Calculated properties

DFT (LDA) predicts that a two-dimensional structure of Ge$_2$Si (I4/mmm) (3-layer) has a theoretical electronic band gap of 0.00 eV.
LAK predicts that Ca$_2$SrAsBr$_3$ (P4/mmm) has a conduction-band effective mass of 0.44 m_e.
DFT-PBEsol predicts that the (110) face of CaBrCl (calcium bromide chloride) (P2/m) (thickness t = 7.1 Å) has a theoretical direct band gap of 4.582 eV.
DFT-PBEsol gives C substituting for N (site 5 of 8) in Ge3Si3N8 (Cc) (1 in 16) a M$_{tot}$ per cell of 1 μ_B and a maximum site-projected spin moment of 0.370 μ_B.
DFT-r2SCAN gives In$_4$PAsSb$_2$ (Cm) ((001) biaxial strain ε$_∥$ = +3%, ordered-cell indexing) a DOS within ~0.4 eV of E$_F$ of 0.044 states/eV per atom.
DFT-PBEsol predicts that gold incorporated on the platinum sublattice in PtO (platinum(II) oxide) (P4$_2$/mmc) (on 1 of 16 sublattice sites) (remark: doubtful) has a M$_{tot}$ per cell of 0.197 μ_B and a maximum site-projected spin moment of 0.057 μ_B.
SevenNet-l3i5 (machine-learned potential) predicts that the Ba-Ca compound BaCa$_5$ (C2/m) has a Hill shear modulus of 6.42 GPa, a Young's modulus (Voigt–Reuss–Hill average) of 16.73 GPa, a Poisson's ratio (Voigt–Reuss–Hill average) of 0.304, a longitudinal wave velocity of the polycrystalline aggregate of 3.322 km/s, an aggregate shear-wave velocity V$_S$ of 1.764 km/s and a θ$_D$ from elastic constants of 164.6 K.
DFT-PBEsol predicts that the (001) face of Bi$_2$O$_3$ (bismuth oxide) (P$\bar{4}$2$_1$c) (thickness t = 8.3 Å) has an average nearest-neighbour interatomic distance of 2.137 Å, a slab thickness between the outermost nuclei of 7.814 Å and a shortest nearest-neighbor distance of 2.075 Å.
MACE-MPA-0 (machine-learned potential) gives the (11$\bar{2}$0) face of LuLaCO (R3m) (thickness t = 3.6 Å) a surface energy of 0.93 J/m^2.
DFT-PBEsol gives the (110) face of Mg-Cu-Sn compound MgCuSn (F$\bar{4}$3m) (thickness t = 8.7 Å) an average nearest-neighbour interatomic distance of 2.623 Å, a slab thickness between the outermost nuclei of 6.636 Å and a shortest nearest-neighbor distance of 2.592 Å.
PBE+D3(BJ) gives a two-dimensional structure of 2H-tantalum disulfide (2-layer) a cleavage energy of 0.54 J/m^2.
DFT-PBE predicts that a two-dimensional structure of PtSe$_2$ (platinum diselenide) has a CBM depth below vacuum of 4.28 eV.
DFT-PBE predicts that cadmium incorporated on the aluminum sublattice (site 1 of 2) in ScInAl$_2$N$_4$ (scandium indium aluminum nitride) (I$\bar{4}$) (25% Cd doping, -1% biaxial strain in the (001) plane) has a M$_{tot}$ per cell of 1 μ_B and a maximum site-projected spin moment of 0.157 μ_B.
vdW-DF-C09 gives carbon incorporated on the nitrogen sublattice (site 2 of 5) in Ga$_6$N$_5$P (P3m1) (on 1 of 15 sublattice sites) (remark: doubtful: it includes the strain energy of another functional's geometry) a ΔE$_{sub}$ of 2.15 eV.
vdW-DF-cx gives the (11$\bar{2}$0) face of Sm-type lithium (thickness t = 4.6 Å) a surface energy of 0.58 J/m^2.
DFT (LDA) gives PdPt2Co3O6 (C2/m) a DOS within ~0.4 eV of E$_F$ of 0.340 states/eV per atom.
PBE+D3(BJ) gives the (010) surface of InGaAlSb3 (Imm2) (6.7 Å film) (remark: doubtful: it includes the strain energy of another functional's geometry) a surface energy of 0.66 J/m^2.
RPBE gives Zn (zinc) (Fm$\bar{3}$m) (remark: doubtful: the pseudopotential, basis or grid may have caused an error) a bulk modulus K of 90 GPa. Experimentally, Zn (P63/mmc) has a bulk modulus of 60 GPa.
PBE+U gives LiNbO3-type MgTiO3 (R3c) a theoretical electronic band gap of 3.46 eV. Experiment gives MgTiO3 (geikielite, R-3) a band gap of 3.7 eV.
HSE06@PBE gives the (11-20) surface of MgZnSe2 (R3m) (4.1 Å film) a theoretical direct band gap of 3.644 eV.
GLLB-SC predicts that a two-dimensional structure of 2H-tungsten ditelluride (2-layer) has a hole eff. mass (directional harmonic avg.) of 0.381 m_e.
LAK predicts that the (11-20) surface of CuPt-ordered InGaSb2 (R3m) (11.4 Å film) has a theoretical electronic band gap of 0.73 eV. Experiment gives bulk Ga0.5In0.5Sb (alloy, F-43m) a band gap of 0.34 eV.
DFT-PBEsol gives LiGaS$_2$ (lithium thiogallate) (R3m) (remark: doubtful) an average nearest-neighbour interatomic distance of 2.262 Å.
HSE06@PBE predicts that In2GaSe3 (Cm) has a theoretical electronic band gap of 0.95 eV.